Calculated properties

[r²SCAN+rVV10] Al3Sc(111) on YOF(0001) (rhombohedral oxyfluoride structure): interlayer distance at the interface = 2.22 Å
[r²SCAN+rVV10] F-43m InAs(100) on F-43m AlSb(100), fit 2: hole barrier from the film into the substrate = -0.20 eV [lab value: the interface of InAs with AlSb: valence band offset = 0.11 eV (AlSb's edge is the higher, 300 K)]
[r2SCAN meta-GGA] crystalline OsRu gate electrode on a-ZrO2 (remark: a learned potential made the glass; this method failed its lab check): EWF = 4.670 eV
[r²SCAN with hybrid band edges] a-SmTaO4/GaN interface (remark: a learned potential made the glass; 4f levels left out): valence band discontinuity (barrier for holes) = 0.926 eV